Simulation summary

orthorhombic Ba2PrAlSe5 in Cmc2_1, carriers: both
functional: HSE06 with spin-orbit coupling where it matters, averaged at 300 K
remark: without spin-orbit coupling
avg. m_h* at the HSE06 level: 0.73 m_e

monoclinic SrCaYRuO6 in Pc
functional: HSE06 with spin-orbit coupling where it matters, averaged at 300 K, over all directions
remark: without spin-orbit coupling
avg. m_h* at the HSE06 level: 3.63 m_e

tetragonal GaOF in P4_12_12
functional: HSE06 with spin-orbit coupling where it matters, averaged at 300 K, over all directions
avg. m_h* at the HSE06 level: 3.50 m_e

rhombohedral CaCdO2 in R-3m
functional: HSE06 with spin-orbit coupling where it matters, averaged at 300 K, over all directions
avg. m_h* at the HSE06 level: 1.00 m_e

orthorhombic In3AsSe2S in Pmn2_1
functional: HSE06 with spin-orbit coupling where it matters, averaged at 300 K, over all directions
avg. m_h* at the HSE06 level: 1.00 m_e

NaCl-type strontium telluride
functional: HSE06 with spin-orbit coupling where it matters, averaged at 300 K, over all directions
avg. m_h* at the HSE06 level: 0.52 m_e

tetragonal ordered Mg0.5Cd0.5SiP2 in I-4
functional: HSE06 with spin-orbit coupling where it matters, averaged at 300 K, over all directions
avg. m_h* at the HSE06 level: 0.57 m_e

monoclinic gallium(III) oxide
functional: HSE06 with spin-orbit coupling where it matters, averaged at 300 K, over all directions
avg. m_h* at the HSE06 level: 3.12 m_e

trigonal potassium tellurite in P-3
functional: HSE06 with spin-orbit coupling where it matters, averaged at 300 K, over all directions
avg. m_h* at the HSE06 level: 3.16 m_e